First-principles data

Crystal  Space group  System  Functional  Remark  Result
EtCp adsorbed on Si-terminated NiSi2(111) precovered with 15.6 Si per nm²  -  surface cell area 1.15 nm²  rev-vdW-DF2  -  shortest adsorbate-to-substrate C–Si bond distance 1.94 Å; longest intra-adsorbate C-C bond length 1.52 Å
amorphous carbon hydrogenated to 36 at.% H (model composition C₉₆H₅₄)  -  reaction C=C + NH3 → C(NH2)-CH of one molecule with one C=C bond, at one 1.35 Å bond picked as typical, with the attacked C bonded to 3 C, and the double bond's other C to 1 H and 2 C at angles of 120° and 124° to the bond  r²SCAN+rVV10  this method missed its lab check on reaction energies; the glass is a bond-switching model  ΔE_r with respect to the isolated gas molecule and the empty glass host (exothermic if < 0) 0.73 eV
θ-Al2O3  C2/m  F on O's site next to N on O's site, charge -1, spin 1/2, on the O site with 3 Al at a mean 1.83 Å and the O site with 4 Al at a mean 1.93 Å, about C1 symmetry, nucleus: Al with 3 O at 1.77 to 1.80 Å and 1 F at 1.82 Å, with the most spin  HSE  this charge is never the stable one; the isotropic part lacks core polarization  principal ²⁷Al hyperfine coupling of smallest magnitude 463 MHz; intermediate-magnitude principal component of A(²⁷Al) 464 MHz; largest-magnitude principal value of the ²⁷Al hyperfine tensor 535 MHz
Ga₃AlP₄  P-43m  boron on the gallium site, ordered alloy, under the most favorable growth conditions for the defect, Δμ_B = -0.26 eV and Δμ_Ga = -0.35 eV relative to the elemental phases  r²SCAN with HSE06 band edges  not checked against measurements  formation energy at the VBM for charge state 0 1.31 eV; formation energy with the Fermi level at midgap 1.31 eV
reaction Rh(C2H4)2(Cp)* → Rh(C2H4)2* + (Cp)* on Rh(100)  -  -  harmonic transition-state theory on rev-vdW-DF2  this method missed its lab check on barriers; the barrier may be too low, as DFT didn't follow the whole path  300 °C reverse rate constant per site at unit coverages, log10(k/s⁻¹) -0.5; log10 of the reactive uptake coefficient per gas-surface collision at T = 300 °C 0.0
SiH(CH₃)₃* → Si(CH₃)₃* + H* on Ir(111) precovered with 7.8 Cl/nm²  -  surface cell area 1.03 nm²  rev-vdW-DF2  this method missed its lab check on clean surfaces' barriers; the search may have missed a lower arrangement of the layer  forward activation barrier from the adsorbed reactant 0.36 eV
zinc-blende gallium(III) arsenide  F-43m  copper on the gallium site, total magnetization (μB): 1 for q = -1, 0 for q = -2  HSE  such barriers missed their lab check, and real ones can be far lower  classical electron capture barrier at charge -1 from the configuration coordinate diagram 1.14 eV; Marcus barrier for electron capture in charge state -1 1.36 eV; Marcus barrier for hole capture in charge state -2 0.45 eV
monoclinic hafnium dioxide  -  pair made of fluorine on the oxygen site and barium on the hafnium site, O site in a shell of 3 Hf, mean radius 2.08 Å, charge states +1 and 0 with net moments of 0 μB and 1 μB respectively  DD-r²SCAN  one charge is never the lowest (negative U); the host also self-traps holes; such values missed their lab check  E_opt (vertical), hole photoionization to the valence band from charge +1 5.93 eV
Si-terminated bare CoSi₂(111) surface (outermost trilayer Si-Co-Si)  -  surface Co atom (bonded to 7 Si, and to I of the adsorbate; 0.5 Å below the adsorbate-free surface's top heavy atom) beside reacted HfI4 (split into HfI3 (on Co and Si) and I (on Co and Si)), adsorbed at an areal density of 0.91/nm²  PBEsol ΔSCF on r²SCAN+rVV10 geometries  its lab check passed, but had no case like this; its calibration, in a metal, may not carry over; other products may be lower  Co 2p3/2 core-level binding energy relative to E_F (calibrated against one experimental peak) 778.37 eV
missing Si atom close to the Si₄O₅N₂/Si(001) heterointerface  -  1.0 Å into the Si from interface 1, at a site bonded to 1 O + 3 Si  HSE  one site in one model  spin-only total magnetic moment of the supercell, charge state +1 1 μB; d_min(O-Si) across the vacancy, q = +1 1.72 Å; maximum Hirshfeld spin moment on a single atom (Si), charge state +1 0.51 μB
cleavage of the Si–O bond by aqueous F⁻ in the Si(OSiH₃)F₂-OSiH₃ cluster model of SiO₂  -  1 explicit waters beyond the reactants, c(etchant) = 1 mol/L, associative  PBE0-D3(BJ)/SMD//B3LYP-D4  this method missed its lab check; with so few waters the separated reactants lie too high, so the etchant seems too reactive  G(reactant complex) − G(separated reactants) at 25 °C 32.2 kJ mol⁻¹; G_rel of the 1st TS (forming Si–F bond, 25 °C, zero at separated reactants) 37.9 kJ mol⁻¹; free energy of intermediate 1 (adduct) at 25 °C with respect to the separated reactants -44.2 kJ mol⁻¹; Gibbs free energy of the second intermediate (adduct) relative to the separated reactants at 25 °C -10.0 kJ mol⁻¹; free energy of the third transition state (Si-O bond breaking with hydrogen transfer) with respect to the isolated reactants at 25 °C 40.1 kJ mol⁻¹; ΔG_PC relative to isolated reactants (T = 25 °C) -36.1 kJ mol⁻¹
amorphous In-Ga-O with In:Ga = 1:2  -  O atom (bonded to 1 In and 2 Ga; 3.57 Å from the defect) at interstitial H (charge +1; as a hydroxyl; nearest metals Ga at 2.3 Å, Ga at 2.4 Å, In at 2.5 Å, Ga at 3.0 Å and In at 3.0 Å)  LAK on r²SCAN geometries  such values missed their lab check; a learned potential made the glass  NQCC C_Q for ¹⁷O 5.48 MHz